[r2SCAN+SOC] intermetallic ScTiNi2 (P4/mmm, #123): density of states within about 0.2 eV of the Fermi energy = 0.904 states/eV per atom
[DFT (PBEsol)] intermetallic LaIrPd (Imma, #74), under biaxial strain of +3% in the (001) plane: density of states within about 0.2 eV of the Fermi energy = 0.629 states/eV per atom, strain energy per atom = 15.20 meV atom⁻¹, mean in-plane stress σ_∥ (positive = tensile) = 4.031 GPa
[HSE03] RuCo2NiGe2 (P3m1): density of states within about 0.2 eV of the Fermi energy = 0.249 states/eV per atom, DOS spin polarization near E_F = 33.05 %, max. atomic spin moment m_s = 1.576 Bohr magnetons
[HSE06 hybrid DFT] magnesium lanthanum cobalt carbide (MgLa2CoC) (P4/mmm, #123), P = 6 GPa: density of states within about 0.2 eV of the Fermi energy = 0.490 states/eV per atom
[AM05] AuVS2 (R-3m), at 5 GPa: density of states within about 0.2 eV of the Fermi energy = 0.466 states/eV per atom, Fermi-surface average of v_F = 3.658 10⁵ m/s
[BEEF-vdW] intermetallic Mn2FeCo (Amm2, #38), under biaxial strain of +1% in the (001) plane: density of states within about 0.2 eV of the Fermi energy = 1.355 states/eV per atom
[r2SCAN meta-GGA] intermetallic Ta2Al (I4/mmm, #139): density of states within about 0.2 eV of the Fermi energy = 0.882 states/eV per atom, Fermi-surface average of v_F = 3.258 10⁵ m/s
[DFT (PBEsol)] intermetallic YZr7 (Immm, #71): density of states within about 0.2 eV of the Fermi energy = 0.841 states/eV per atom
[DFT (PBEsol)] WIr5Pd2 (Fmmm), on the lattice of WPt5Pd2: density of states within about 0.2 eV of the Fermi energy = 0.948 states/eV per atom
[OFR2] Ta3Sn (Pm-3n), +3% uniaxial strain along [111]: density of states within about 0.2 eV of the Fermi energy = 1.048 states/eV per atom
[DFT (PBEsol)] titanium indium germanide (Ti2InGe) (P4/mmm, #123): density of states within about 0.2 eV of the Fermi energy = 0.519 states/eV per atom, Fermi-surface average of v_F = 3.857 10⁵ m/s, Voigt–Reuss–Hill shear modulus = 38.34 GPa, Hill-averaged Young's modulus = 103.8 GPa, C11 = 203.3 GPa, C12 = 69.90 GPa
[r2SCAN meta-GGA] PdNi3GeSi3 (R3), +2% uniaxial strain along [11-20]: density of states within about 0.2 eV of the Fermi energy = 0.326 states/eV per atom, strain energy per atom = 1.439 meV atom⁻¹, uniaxial stress σ (positive in tension) = 1.757 GPa
[PBEsol+SOC] intermetallic NbCoCu4 (F-43m, #216): density of states within about 0.2 eV of the Fermi energy = 0.405 states/eV per atom
[DFT (PBEsol)] VHfCN (R3m, #160): density of states within about 0.2 eV of the Fermi energy = 0.439 states/eV per atom, Fermi-surface average of v_F = 4.097 10⁵ m/s
[HSE06 hybrid DFT] LaCuO3 (R-3c), -2% uniaxial strain along [0001]: density of states within about 0.2 eV of the Fermi energy = 0.161 states/eV per atom
[MS-B86bl] intermetallic NiCuAl2 (Imm2, #44): density of states within about 0.2 eV of the Fermi energy = 0.388 states/eV per atom, Fermi-surface average of v_F = 6.592 10⁵ m/s
[SOGGA] In4AlN4Sb (R3m, #160), under biaxial strain of +2% in the (0001) plane, other dimensions fixed: density of states within about 0.2 eV of the Fermi energy = 0.162 states/eV per atom
[r2SCAN+SOC] InPt5Pd2 (I4/mmm): density of states within about 0.2 eV of the Fermi energy = 1.042 states/eV per atom
[r2SCAN+SOC] USbBi (P4/nmm, #129), under biaxial strain of +3.6% in the (100) plane: density of states within about 0.2 eV of the Fermi energy = 0.693 states/eV per atom, max. atomic spin moment m_s = 2.140 Bohr magnetons, highest atom-resolved orbital moment m_L in absolute value = 1.219 Bohr magnetons
[r2SCAN meta-GGA] Pd2AuSn4 (R-3m), at 2.5 GPa: density of states within about 0.2 eV of the Fermi energy = 0.322 states/eV per atom
[DFT (PBEsol)] chromium gallium carbide (Cr5Ga2C3) (R-3m, #166), P = 8 GPa: density of states within about 0.2 eV of the Fermi energy = 0.922 states/eV per atom
[optPBE-vdW] RuRhNiAg (Cmm2): density of states within about 0.2 eV of the Fermi energy = 1.435 states/eV per atom, Fermi-surface average of v_F = 2.617 10⁵ m/s
[TPSS] ordered Sn0.5Ge1.5Pb3 (I-4m2, #119): density of states within about 0.2 eV of the Fermi energy = 0.212 states/eV per atom
[optB86b-vdW] intermetallic CoRu7 (Fm-3m, #225), in the CoNi7 lattice: density of states within about 0.2 eV of the Fermi energy = 0.711 states/eV per atom, max. atomic spin moment m_s = 0.000 Bohr magnetons